detailed balance with unit sticking on rev-vdW-DF2 run on SiCl3N(C(CH3)(NCH3))(CH3) adsorbed on Ni-terminated δ-Ni2Si(100) (axes b < a < c) (remark: this method missed its lab check on binding energies; a lower, chelated state may have been missed; some starts fell apart, so it may be short-lived) finished: desorption rate constant at 200 °C, log10(k/s⁻¹) = 4.7, desorption rate constant at 300 °C, log10(k/s⁻¹) = 7.2, desorption rate constant at 400 °C, log10(k/s⁻¹) = 9.0